Crystal	Space group	Case	Functional	Remark	Mean electron mass [electron masses]	experiment
cubic tungsten trioxide	-	-	MS-B86bl	doubtful	0.24	WO3 (P21/c): electron mass 0.9 m_e (298 K, approximate value)
Al4As3Sb	R3m, rhombohedral	+2% strain applied along the [0001] axis	r2SCAN	-	0.32	-
C6H12	P21/c, monoclinic	3 GPa	non-SCC DFTB+LJ (tight binding)	doubtful	5.39	-
C3H20N4Se10	Fmm2, orthorhombic	at the lattice parameters of C3H20N4S10	r2SCAN+D3(BJ)	-	0.90	-